Computed values

crystal & space group & case & theory & remark & result \\
\hline
orthorhombic ordered Na$_{0.25}$Li$_{0.75}$S & C222 & - & PBEsol & - & cell volume per atom 22.2 Å^3/atom \\
Ru2Ni2Cu & I4/mmm & (110) surface, 3.7 Å film & r2SCAN & - & average nearest-neighbor distance ⟨d$_{NN}$⟩ 2.405 Å; geometric slab thickness excluding atomic radii 1.889 Å; shortest nearest-neighbor distance 2.404 Å \\
rhombohedral Ag$_{3}$Cu$_{4}$(11-20) slab & R-3m & 5.5 Å film & WC & doubtful: the k-mesh, or the interpolation on it, may be too coarse & DOS within ~0.2 eV of E$_{F}$ 0.329 states/eV per atom \\
hexagonal NiCu & P6$_{3}$/mmc & - & HSE06 & - & calculated E$_{g}$ 0.00 eV \\
tetragonal ZnAt$_{2}$ & I-42d & - & HSE06 & - & calculated largest eigenvalue gap in the neighborhood of the Fermi level 2.901 eV; calculated highest occupied to lowest unoccupied eigenvalue gap 2.901 eV \\
monoclinic ordered In$_{0.25}$Al$_{0.75}$BAs$_{2}$ & Cm & - & HSE12 & - & DOS within ~0.4 eV of E$_{F}$ 0.019 states/eV per atom \\
monoclinic Co$_{5}$Ni$_{2}$Al$_{7}$ & C2/m & - & PBEsol & - & DOS within ~0.4 eV of E$_{F}$ 0.571 states/eV per atom; spin polarization P close to the Fermi level 2.50 %; largest single-site spin moment (m$_{max}$) 0.117 μB \\
orthorhombic Zr$_{2}$TiSnO$_{8}$ & Pmma & - & r2SCAN & - & cell volume per atom 12.1 Å^3/atom \\
monoclinic In$_{6}$TeS$_{2}$Se$_{3}$ & Cm & - & PET-OMAD-S+D3(BJ) (machine-learned potential) & - & cell volume per atom 27.4 Å^3/atom \\
tetragonal BaHAt & P4/nmm & - & r2SCAN & - & unit-cell edge length a 4.792 Å; unit-cell parameter c 8.098 Å \\
Pt$_{3}$PdSe$_{8}$ & - & neutral vacant Se site (next to 1 Pd and 2 Pt) in a sheet, 48-atom cell & HSEsol & - & calculated largest eigenvalue gap in the neighborhood of the Fermi level 0.718 eV; calculated highest occupied to lowest unoccupied eigenvalue gap 0.718 eV \\
anti-rutile Ti$_{2}$N(101) slab & - & 10.2 Å film & PBEsol & - & surface energy γ 2.83 J m-2 \\